DFT results

Calculations on the reaction RuO4 → RuO3* + O* on clean Ru(0001) (A = 1.01 nm² per cell) with r²SCAN+rVV10 (remark: other bonds change too) yield a Bader charge on the reacting O atom in the transition state of -0.95 e.
With r²SCAN+rVV10, we obtain for the reaction O-[C3H7Cl2Si]* + MoCl5 → O-MoCl4* + [C3H7Cl2Si]Cl at a full inhibitor layer of trichloro(propyl)silane (bound by Si(nPr)Cl3 + H* → SiC3H7Cl2* + HCl; 2.7 per nm²), less one molecule per cell, on amorphous Al2O3 with 7.2 OH per nm² (1.11 nm² cell) (remark: an unconfirmed saddle; one patch of a glass that a learned potential made; the slab has a lower form) a Bader charge on the reacting O atom in the transition state of -1.27 e, a Bader charge on the reacting Si atom in the transition state of 2.94 e, a Bader charge on the reacting Mo atom in the transition state of 2.24 e and a Bader charge on the reacting Cl atom in the transition state of -0.65 e.
Calculations on the reaction O-H* + Mo(cht)(CO)3 → O-Mo(CO)3(cht·H)* (Mo(cht)(CO)3 = tricarbonyl(cycloheptatriene)molybdenum) on a-SiO₂ (4.1 OH/nm²) (A = 1.45 nm² per cell) with r²SCAN+rVV10 (remark: one patch of a glass that a learned potential made; the slab has a lower form) yield a Bader charge on the reacting O atom in the transition state of -1.49 e, a Bader charge on the reacting H atom in the transition state of 0.34 e, a Bader charge on the reacting Mo atom in the transition state of 1.40 e and a Bader charge on the reacting C atom in the transition state of -0.23 e.
With r²SCAN+rVV10, we obtain for the reaction O-H* + Ru(tmm)(CO)3 → O-Ru(CO)3(tmm·H)* (Ru(tmm)(CO)3 = tricarbonyl(trimethylenemethane)ruthenium) at a full inhibitor layer of butanethiol (bound by BuSH + OH* → C4H9S* + H2O; 3.1 per nm²), less one molecule per cell, on amorphous Ta2O5 with 4.7 OH per nm² (1.27 nm² cell) (remark: an unconfirmed saddle; one patch of a glass that a learned potential made; the slab has a lower form) a Bader charge on the reacting O atom in the transition state of -1.24 e, a Bader charge on the reacting H atom in the transition state of 0.36 e, a Bader charge on the reacting Ru atom in the transition state of 0.94 e and a Bader charge on the reacting C atom in the transition state of -0.28 e.
Calculations on the reaction Ru(tmm)(CO)3 → Ru(tmm)(CO)2* + CO (Ru(tmm)(CO)3 = tricarbonyl(trimethylenemethane)ruthenium) on hydroxylated m-ZrO₂(-111) with 4.5 × 10¹⁴ bridging OH/cm² (A = 1.33 nm² per cell) with r²SCAN+rVV10 yield a Bader charge on the reacting O atom in the transition state of -1.26 e, a Bader charge on the reacting Ru atom in the transition state of 0.89 e and a Bader charge on the reacting C atom in the transition state of 1.05 e.
Calculations on the etch step *HfBr + HBr(g) → *HfBr-Br + H (on 1 O) (HBr splitting its H-Br bond; once the site has reacted with 1 HBr) on clean amorphous HfO₂ surface (surface area of 1.19 nm² per cell) with r²SCAN+rVV10 (remark: one patch of a glass that a learned potential made) yield a Bader charge on the reacting O atom in the transition state of -1.37 e, a Bader charge on the reacting Hf atom in the transition state of 2.61 e, a Bader charge on the reacting Br atom in the transition state of -0.62 e and a Bader charge on the reacting H atom in the transition state of 0.55 e.
Calculations on the reaction C3H9OSi* + H2 → C3H10OSi + H* at a full inhibitor layer of (dimethylamino)trimethylsilane (bound by SiMe3(NMe2) + H* → SiC3H9* + C2H7N; 2.7 per nm²) on amorphous MoO3 with 4.1 OH per nm² (a model of molybdenum's native oxide) (1.46 nm² cell) with r²SCAN+rVV10 (remark: one patch of a glass that a learned potential made) yield a Bader charge on the reacting O atom in the transition state of -1.44 e.
With r²SCAN+rVV10, we obtain for the reaction O-H* + O-TiCl3* → (O)2TiCl2* + HCl (later ligand exchange; following O-H* + TiCl4 → O-TiCl3* + HCl; the grafted Ti is bonded to one O and one OH of the surface) on hydroxylated anatase TiO₂(001) with 4.7 terminal OH/nm² (A = 1.28 nm² per surface cell) a Bader charge on the reacting O atom in the transition state of -1.16 e, a Bader charge on the reacting H atom in the transition state of 0.50 e, a Bader charge on the reacting Ti atom in the transition state of 2.19 e and a Bader charge on the reacting Cl atom in the transition state of -0.54 e.
With r²SCAN+rVV10, we obtain for the reaction [C2F3O2]* + Mo(CO)6 → [C2F3O2]Mo(CO)5* + CO at a full inhibitor layer of CF3COOH (bound by CF3COOH + NH2* → C2O2F3* + NH3; 3.4 per nm²), less one molecule per cell, on amorphous Si₃N₄ film surface with NH₂ and NH site densities of 4.3 and 4.3 nm⁻², respectively (A = 1.16 nm² per cell) (remark: one patch of a glass that a learned potential made; the slab has a lower form) a Bader charge on the reacting O atom in the transition state of -1.21 e, a Bader charge on the reacting Mo atom in the transition state of 1.45 e and a Bader charge on the reacting C atom in the transition state of 1.15 e.
With r²SCAN+rVV10, we obtain for the reaction [C5HF6O2]* + Ru(tmm)(CO)3 → [C5HF6O2]Ru(tmm)(CO)2* + CO (Ru(tmm)(CO)3 = tricarbonyl(trimethylenemethane)ruthenium) at a full inhibitor layer of hexafluoroacetylacetone (enol) (bound by Hhfac → C5HO2F6* + ½ H2; 2.7 per nm²) on clean Cu(111) (A = 1.48 nm² per cell) (remark: an unconfirmed saddle) a Bader charge on the reacting O atom in the transition state of -1.15 e, a Bader charge on the reacting Ru atom in the transition state of 0.91 e and a Bader charge on the reacting C atom in the transition state of 1.16 e.
Calculations on the etch step *ReO2 + *O → ReO3(g) (the Re is an adatom, and takes O from the terrace) on Re(0001) with 1.0 O per nm² on its terrace (1.05 nm² cell) with r²SCAN+rVV10 yield a Bader charge on the reacting O atom in the transition state of -1.10 e.